## niobium vanadium oxide (NbV3O8) (Cmmm), shear strain of +3.38% between the [001] and [010] directions
WC results
computed band-gap energy: 0.00 eV

## CoNiCu (I4mm)
DFT (PBE) results
ΔHf: 0.07 eV/atom

## C1 N6 Si1 W8 (Fmm2), -3% uniaxial deformation along [100]
DFT (PBEsol) results
N(E) within ~0.4 eV of EF: 0.419 states/eV per atom
ΔE vs. the undeformed cell: 17.65 meV/atom
σ_uniaxial (tensile > 0): -17.24 GPa

## MnZn4 (Im-3m), -1% uniaxial strain along [001]
DFT (PBEsol) results
remark: not the ground state
largest local magnetic moment (spin contribution): 2.777 μ_B
ΔE vs. the undeformed cell: -0.055 meV/atom
σ_uniaxial (tensile > 0): 0.101 GPa